First-principles data

| formula | space group | case | theory | result |
|---|---|---|---|---|
| PdPtNi2O4 | C2/m | +2.4% biaxial strain in the (100) plane | MACE-MPA-0 (machine-learned potential) | strain energy E_s 7.649 meV per atom; mean biaxial stress (tension positive) 4.434 GPa |
| HfZrTi2O8 | Cmm2 | -0.5% uniaxial strain along [100] | DFT (r2SCAN) | V/N 11 Å³ per atom |
| HfSSe | R3m | - | DFT-PBE | density ρ 6.447 g/cc; avg. NN distance r_NN 2.600 Å; a-axis length 7.506 Å; unit-cell parameter c 18.34 Å; average distance from the Hf site to its 6 nearest neighbors 2.626 Å |
| Rb2KCrO3 | P21/c | - | DFT (r2SCAN) | maximum site-projected spin moment 2.690 μ_B |